Within r2SCAN-D4//PBE0-D3(BJ), the gas-phase reaction WO2(OiPr)2 → WO2(OH)(OiPr) + propene (remark: not checked against measurements) is found to have an enthalpy change of the reaction at 298 K of 79.3 kJ/mol.

Within TASK, hydrogen interstitial close to the amorphous SiO2/amorphous InGaZnO4 interface (host a-SiO2, depth from interface 1: 5.7 Å, bonded neighbors: 1 O at q = +1, 1 Si at q = -1) (remark: one site in one model; one charge is only metastable; includes a wider rearrangement of the stack; its depth differs with its charge; the same calculation in HSE06 missed its lab check) is found to have a thermodynamic charge-state transition energy (+1/-1) measured from the valence band top of amorphous InGaZnO4 of 2.79 eV.

The reaction O-[C3H9Si]* + RuCp2 → O-Ru(C5H5)* + [C3H9Si]C5H5 (RuCp2 = bis(cyclopentadienyl)ruthenium) at a full inhibitor layer of (dimethylamino)trimethylsilane (bound by SiMe3(NMe2) + H* → SiC3H9* + C2H7N; 2.8 per nm²) on non-crystalline SiO2 with 4.1 surface OH groups per square nanometer (1.45 nm² periodic slab, gas held at 10 Pa) was studied in transition-state theory on optB88-vdW//r2SCAN+rVV10 (remark: not checked against measurements; a higher saddle may lie on the way; one patch of a glass that a learned potential made; the slab has a lower form; with estimated vibrations), where its log10 of the first-order rate constant for reaction of the adsorbed species, in s⁻¹, at 250 °C equals -25.9.

an isolated pair of neutral Zn and Ru atoms (lowest electronic state found, head-on collision, by centre-of-mass energy) was studied in scalar-relativistic r2SCAN (remark: not checked against measurements), where its turning-point distance for a collision energy of 1 eV equals 1.928 Å, its turning-point distance for a collision energy of 3 eV equals 1.781 Å, its turning-point distance for a collision energy of 10 eV equals 1.566 Å, its turning-point distance for a collision energy of 30 eV equals 1.331 Å, its turning-point distance for a collision energy of 100 eV equals 1.063 Å and its turning-point distance for a collision energy of 300 eV equals 0.829 Å.